Calculated properties

Q: What does PET-OMat-S (machine-learned potential) give for CaCo₄Ge₄La in #123?
A: The lowest ω_opt(Γ) (< 0 if imaginary) is 82.98 1/cm.

Q: What does MACE-MPA-0 (machine-learned potential) give for K₃NbO₂S₂ in #42?
A: The lowest ω_opt(Γ) (< 0 if imaginary) is -29.89 1/cm.